Calculated properties

Au3SbS3 in R3c (temperature: 300) was studied in r2SCAN+rVV10, where its lattice thermal conductivity along the c axis at 300 K (BTE, r2SCAN) equals 1.38 W/mK.

Within r2SCAN, TlSc2C in P6_3/mmc is found to have a ΔHf of -0.58 eV/atom.